Computed values

bare Co(0001), C atom (bonded to 3 H and C; one of 2 alike) of intact adsorbed iPrOH, coverage 1.19 per nm²; r2SCAN ΔSCF on r2SCAN+rVV10 geometries (remark: not checked against measurements); initial-state part of the C 1s shift (relative to C bonded to 3 H and C in gaseous iPrOH, after adding the adsorbate-free surface's work function): 1.27 eV
reaction SiHCl* → SiH* + Cl* on Ru/Si-terminated CsCl-type RuSi(110); rev-vdW-DF2 (remark: this method missed its lab check; the saddle has no imaginary mode on a rigid slab); activation barrier from the adsorbed reactant: 0.55 eV
HF on fluorinated monoclinic HfO2(-111) with 18.3 F/nm², molecular adsorbate, areal density 0.76 nm⁻²; RPA@PBEsol//r2SCAN+rVV10 (remark: not checked against measurements; the surface is metastable, as it has a lower form; a bond of the surface opens); adsorption energy (negative if bound): -0.64 eV
ligand redistribution NiCl2(g) + Si2H6(g) → NiHCl(g) + SiH3SiH2Cl(g); transition-state theory with Eckart tunneling on ωB97M-V//ωB97X-D3(BJ) (remark: not checked against measurements); log10 of the rate constant in cm³ molecule⁻¹ s⁻¹ (100 °C, high-pressure limit): -19.5; log10 of the rate constant in cm³ molecule⁻¹ s⁻¹ (200 °C, high-pressure limit): -18.3; log10 of the rate constant in cm³ molecule⁻¹ s⁻¹ (300 °C, high-pressure limit): -17.5; log10 of the rate constant in cm³ molecule⁻¹ s⁻¹ (400 °C, high-pressure limit): -16.9
In-Ga-Zn oxide (amorphous, 1:2:1 metal atomic ratio), O atom (bonded to 1 Ga and 2 Zn; 2.84 Å from the defect) at an O vacancy holding one H (charge +1; as H on metal; the missing O was bonded to 3 Ga; nearest metals Ga at 1.7 Å, Ga at 2.7 Å, Zn at 3.2 Å, Ga at 3.3 Å and Zn at 3.5 Å); DFT (r2SCAN) (remark: not checked against measurements; a learned potential made the glass; without the cell's charged background, about 0.2 eV higher per unit of positive charge; with the core hole its sign may differ); initial-state O 1s binding-energy shift (relative to its element's mean in the defect-free film): -0.46 eV; initial-state O 1s binding-energy shift (relative to the same atom without the defect): 0.09 eV
Si(001)-(2×1):Cl surface, apart from the reacting sites, reaction Si2H6(g) → Si2H5* + H* (dissociative adsorption) at the two atoms of one dimer (bare Si and bare Si), 2.36 nm² supercell; transition-state theory on rev-vdW-DF2//r2SCAN+rVV10 (remark: r2SCAN+rVV10 missed its lab check on barriers); log10 of the rate constant of crossing the barrier in s⁻¹ (from the adsorbed state, 800 °C): 11.0; log10 of the rate constant of crossing the barrier in s⁻¹ (from the adsorbed state, 1000 °C): 11.2
gas-phase DEA reaction WI3 + e⁻ → WI2 + I⁻; B2GP-PLYP-D3(BJ)//ωB97X-D3(BJ) (remark: not checked against measurements); thermochemical threshold energy at 0 K: 0.39 eV
gaseous Ge(SH)2, name: bis(sulfanyl)germanium; binary-encounter-Bethe (BEB) theory on Hartree-Fock orbitals with an ωB97M-V threshold (remark: not checked against measurements); total electron-impact ionization cross section at 10 eV: 0.166 Å²; total electron-impact ionization cross section at 12 eV: 1.09 Å²; total electron-impact ionization cross section at 15 eV: 2.99 Å²; total electron-impact ionization cross section at 20 eV: 5.98 Å²; total electron-impact ionization cross section at 30 eV: 9.44 Å²; total electron-impact ionization cross section at 50 eV: 11.6 Å²
gallium arsenide, B dopant on a Ga site, charge state q = 0; r2SCAN + T-matrix and Boltzmann transport (remark: this method missed its lab check); lattice thermal conductivity at 300 K (1e17 defects/cm³): 42.5 W/(m K); lattice thermal conductivity at 300 K (1e18 defects/cm³): 42.3 W/(m K); lattice thermal conductivity at 300 K (1e19 defects/cm³): 40.4 W/(m K); lattice thermal conductivity at 300 K (1e20 defects/cm³): 30.8 W/(m K); lattice thermal conductivity at 300 K (1e21 defects/cm³): 15.2 W/(m K)
H2* → 2 H* on CH2CHCHCH2-precovered Ru(0001) (2.0 CH2CHCHCH2/nm²), supercell area of 1.02 nm²; r2SCAN+rVV10//rev-vdW-DF2 (remark: the same calculation in rev-vdW-DF2 missed its lab check on clean surfaces' barriers; an adsorbed state may be short-lived); activation barrier from the adsorbed reactant: 0.02 eV
gas-phase DEA reaction MoCl2Br + e⁻ → MoCl2 + Br⁻; r2SCAN-D4//ωB97X-D3(BJ) (remark: not checked against measurements); thermochemical threshold energy at 0 K: 0.13 eV
antiparallel BL ZrSe2 in the AbC AcB → AbC BaC sliding transition, vertical pressure P_z = 4 GPa, site labels in bottom-up order, uppercase anions; r2SCAN+rVV10 (remark: not checked against measurements); energy of a shear domain wall (Frenkel-Kontorova model): 1.070 eV/nm; energy of a tensile domain wall (Frenkel-Kontorova model): 1.682 eV/nm; width of a tensile domain wall (Frenkel-Kontorova model): 4.27 nm